Calculated properties

an adlayer of atomic Al on Al-terminated Al3Ta(110), 1.4 nm² cell
functional: RPBE//rev-vdW-DF2
remark: not checked against measurements; lies above a mixture of thinner and denser layers in rev-vdW-DF2
ΔE_f per adsorbate at 2.2 nm^-2 vs. Al(s), mean: 0.22 eV
ΔE_f per adsorbate at 4.3 nm^-2 vs. Al(s), mean: 0.15 eV
ΔE_f per adsorbate at 6.5 nm^-2 vs. Al(s), mean: 0.12 eV
ΔE_f per adsorbate at 8.6 nm^-2 vs. Al(s), mean: 0.06 eV
ΔE_f per adsorbate at 10.8 nm^-2 vs. Al(s), mean: 0.08 eV
ΔE_f per adsorbate at 12.9 nm^-2 vs. Al(s), mean: 0.08 eV

Ni(111) surface with adsorbed single Ni atoms, 0.85 nm² cell
functional: r2SCAN+rVV10//rev-vdW-DF2
remark: not checked against measurements
ΔE_f per adsorbate at 1.2 nm^-2 vs. Ni(s), mean: 1.26 eV
ΔE_f per adsorbate at 18.9 nm^-2 vs. Ni(s), mean: -0.02 eV